DFT (PBEsol) gives Zr6AgP2 in P-62m a mean atomic volume of 19.0 Å3/atom. DFT (r2SCAN) predicts that Hg5S3SeTe in Imm2 has a calculated E_gap of 0.00 eV. PET-OMat-S (machine-learned potential) predicts that Li2CdSiSe4 in I-4 (-1.6% uniaxial strain along [100]) (remark: without LO-TO splitting) has a top zone-centre optical mode of 399 1/cm. SG4 gives Ti6NbV2Zn3 in Cmmm a ΔEf of -0.08 eV atom⁻¹.